Simulation summary

formula  symmetry  functional  result
BiIrSe  P213  r2SCAN  4p-projected electron count per Se site in the occupied bands 4.4; normalized first moment of the occupied Se 4p projected density of states about the VBM -3.93 eV
Ti₂Co₃Ge₂  R3m  r2SCAN  3d-projected electron count per Ti site in the occupied bands 2.9; EF-referenced center of mass of the occupied Ti 3d partial DOS -2.33 eV; 3d-projected electron count per Co site in the occupied bands 8.0; EF-referenced center of mass of the occupied Co 3d partial DOS -2.09 eV; 4s-projected electron count per Ge site in the occupied bands 1.4; EF-referenced center of mass of the occupied Ge 4s partial DOS -9.66 eV
Y2CrAlC  P4/mmm  r2SCAN  4d-projected electron count per Y site in the occupied bands 2.1; EF-referenced center of mass of the occupied Y 4d partial DOS -2.32 eV; 3d-projected electron count per Cr site in the occupied bands 4.8; EF-referenced center of mass of the occupied Cr 3d partial DOS -2.38 eV; 3p-projected electron count per Al site in the occupied bands 2.3; EF-referenced center of mass of the occupied Al 3p partial DOS -1.79 eV
Sr₆Ge₂NF  Fm-3m  r2SCAN+rVV10  2p-projected electron count per F site in the occupied bands 5.7; normalized first moment of the occupied F 2p projected density of states about the VBM -8.56 eV
SrScGa4  P6/mmm  r2SCAN  3d-projected electron count per Sc site in the occupied bands 1.7; EF-referenced center of mass of the occupied Sc 3d partial DOS -1.71 eV; 4s-projected electron count per Ga site in the occupied bands 1.0; EF-referenced center of mass of the occupied Ga 4s partial DOS -7.09 eV; 4p-projected electron count per Ga site in the occupied bands 2.6; EF-referenced center of mass of the occupied Ga 4p partial DOS -2.74 eV
Cs2TeOF4  Cmcm  r2SCAN  5p-projected electron count per Cs site in the occupied bands 6.0; normalized first moment of the occupied Cs 5p projected density of states about the VBM -5.77 eV; 5s-projected electron count per Te site in the occupied bands 1.4; normalized first moment of the occupied Te 5s projected density of states about the VBM -7.07 eV; 5p-projected electron count per Te site in the occupied bands 1.7; normalized first moment of the occupied Te 5p projected density of states about the VBM -3.53 eV
LaScGa  Pnma  r2SCAN  4s-projected electron count per Ga site in the occupied bands 1.2; EF-referenced center of mass of the occupied Ga 4s partial DOS -6.11 eV; 4p-projected electron count per Ga site in the occupied bands 2.6; EF-referenced center of mass of the occupied Ga 4p partial DOS -1.46 eV
Fr₂SnP₂  Ibam  r2SCAN+rVV10  5s-projected electron count per Sn site in the occupied bands 1.3; normalized first moment of the occupied Sn 5s projected density of states about the VBM -7.79 eV; 5p-projected electron count per Sn site in the occupied bands 2.3; 3p-projected electron count per P site in the occupied bands 4.2; normalized first moment of the occupied P 3p projected density of states about the VBM -1.59 eV
Cs₂MgZnAs₂  Ibam  r2SCAN+rVV10  5p-projected electron count per Cs site in the occupied bands 5.9; normalized first moment of the occupied Cs 5p projected density of states about the VBM -9.64 eV; 3d-projected electron count per Zn site in the occupied bands 10; normalized first moment of the occupied Zn 3d projected density of states about the VBM -6.67 eV; 4s-projected electron count per As site in the occupied bands 1.8; normalized first moment of the occupied As 4s projected density of states about the VBM -9.98 eV
GdLuCu₂O₂Te₂  P4mm  r2SCAN  4f-projected electron count per Lu site in the occupied bands 14; normalized first moment of the occupied Lu 4f projected density of states about the VBM -5.14 eV; 3d-projected electron count per Cu site in the occupied bands 9.8; normalized first moment of the occupied Cu 3d projected density of states about the VBM -2.55 eV; 2p-projected electron count per O site in the occupied bands 4.9; normalized first moment of the occupied O 2p projected density of states about the VBM -4.79 eV
Zr3PdPtAuZn3  P-6  r2SCAN  5d-projected electron count per Au site in the occupied bands 9.6; EF-referenced center of mass of the occupied Au 5d partial DOS -5.33 eV; 3d-projected electron count per Zn site in the occupied bands 9.9; EF-referenced center of mass of the occupied Zn 3d partial DOS -7.36 eV
NaPb₂NpO₆  P2₁/c  r2SCAN  5f-projected electron count per Np site in the occupied bands 3.5; normalized first moment of the occupied Np 5f projected density of states about the VBM -2.16 eV; 2p-projected electron count per O site in the occupied bands 4.6; normalized first moment of the occupied O 2p projected density of states about the VBM -2.26 eV
CsMoO₂(PO₄)  Fddd  r2SCAN  5p-projected electron count per Cs site in the occupied bands 6.0; normalized first moment of the occupied Cs 5p projected density of states about the VBM -5.55 eV; 4d-projected electron count per Mo site in the occupied bands 3.4; normalized first moment of the occupied Mo 4d projected density of states about the VBM -4.00 eV; 3p-projected electron count per P site in the occupied bands 1.0; normalized first moment of the occupied P 3p projected density of states about the VBM -4.98 eV
Ca₂MgZnN  P4/mmm  r2SCAN  3d-projected electron count per Zn site in the occupied bands 10; EF-referenced center of mass of the occupied Zn 3d partial DOS -7.19 eV; 2p-projected electron count per N site in the occupied bands 4.9; EF-referenced center of mass of the occupied N 2p partial DOS -2.67 eV
BaRh₂Ge₂  I4/mmm  r2SCAN  5p-projected electron count per Ba site in the occupied bands 6.0; EF-referenced center of mass of the occupied Ba 5p partial DOS -13.87 eV; 4d-projected electron count per Rh site in the occupied bands 8.4; EF-referenced center of mass of the occupied Rh 4d partial DOS -2.96 eV; 4s-projected electron count per Ge site in the occupied bands 1.5; EF-referenced center of mass of the occupied Ge 4s partial DOS -8.96 eV
BaPd5Ge3  Cmcm  r2SCAN  4p-projected electron count per Ge site in the occupied bands 2.9; EF-referenced center of mass of the occupied Ge 4p partial DOS -3.40 eV